First-principles data

Within DFT-HSE06, a thin film exposing the (10-11) face of HfB₂ (hafnium diboride) (thickness ≈ 15 Å, V substituted for the outermost Hf) is found to have a work function φ of 4.76 eV. MgScNO [P4/mmm] was studied in HISS, where its compression modulus equals 199 GPa.